Simulation summary

compound  space group  method  polycrystalline shear modulus in the Voigt-Reuss-Hill approximation [GPa]  isotropic Young's modulus in the Voigt–Reuss–Hill (VRH) scheme [GPa]  elastic stiffness coefficient c11 [GPa]  elastic stiffness coefficient c12 [GPa]  elastic stiffness coefficient c44 [GPa]
antifluorite Li2Se  Fm-3m, cubic  vdW-DF-C09  25.55  59.83  64.12  13.37  25.67